Computed values

formula & case & functional & remark & indium-115 isotropic HFC constant [MHz] & axial hyperfine parameter b for indium-115 (with A∥ = a + 2b) [MHz] \\
\hline
bixbyite indium sesquioxide & complex formed by Zr substituting for In and a F interstitial, charge +1, spin 1/2, on the In site with 6 O at a mean 2.19 Å, about C1 symmetry, nucleus: In with 6 O at 2.11 to 2.22 Å, 4.67 Å from the atom with the most spin & HSE & a lower, rearranged state exists; the isotropic part lacks core polarization & -18.4 & 1.03 \\